{"formula": "M-phase (P21/c) HfO2 (011) film with 8 layers of metal ions and vacuum on both sides", "case": "with 2 H2O taken up on each face per 37 Å² cell", "xc": "PBEsol on r²SCAN+rVV10 geometries", "remark": "not checked against measurements; sensitive to the arrangement of H", "absolute electrostatic potential energy difference between the vacuum regions on either side of the slab [eV]": 0.01}